Simulation summary

Q: What does r²SCAN give for Ni3Cu2Al5 (R-3m)?
A: The volume is 12 Å³/atom.

Q: What does r2SCAN+rVV10 give for monoclinic Ge2SeTe (No. 12)?
A: The volume is 26 Å³/atom.

Q: What does r2SCAN+rVV10 give for monoclinic Bi2O4Pb (No. 12)?
A: The volume is 18 Å³/atom.

Task: estimate the r²SCAN result for a (110) slab of tetragonal Hg2Ir3Sc4 (No. 139) (remark: on (110), nearest to Ir).
Answer: energy of H2's fragments side by side in r2SCAN -2.19 eV

Task: estimate the r²SCAN result for tetragonal AgBa2GaO4 (No. 123) (elements: metals).
Answer: energy of the cheapest swap of two unlike atoms 3.56 eV

Q: What does r2SCAN+rVV10 give for monoclinic B2O9S2 (No. 5)?
A: The exfoliation energy is 14.9 meV/Å² and the exfoliation energy without the dispersion term is 1.7 meV/Å².

Task: estimate the r2SCAN+rVV10 result for SrEr2Te4 (P2/m).
Answer: bulk modulus 36 GPa

Q: What does r²SCAN give for Bi2Ru2O7 (Fd-3m)?
A: The shear modulus is 87 GPa and the Young's modulus is 225 GPa.

Task: estimate the r²SCAN result for tetragonal As2Ru2Y (No. 139).
Answer: formation energy -0.8 eV/atom

Task: estimate the r²SCAN result for orthorhombic Co3FePt2 (No. 65).
Answer: shear modulus 83 GPa and Young's modulus 220 GPa

Q: What does r²SCAN give for a (01-12) slab of rhombohedral Al3BeZr2 (No. 166)?
A: The surface energy is 2.0 J/m2.

Q: What does r²SCAN give for hexagonal Fe2O9Te3 (No. 176)?
A: The net magnetic moment is 0.0 μB/atom.